{"compound": "CdAg", "space_group": "Pm3̄m", "method": "SevenNet-0 (machine-learned potential)", "formation energy from the elements [eV per atom]": 0.0, "measured": "formation enthalpy = -10.9 kJ/mol, or -0.0565 eV/atom (298 K)"}
{"compound": "Pb₃SnTi₂O₉", "space_group": "Cmmm", "method": "r²SCAN", "formation energy from the elements [eV per atom]": -2.2}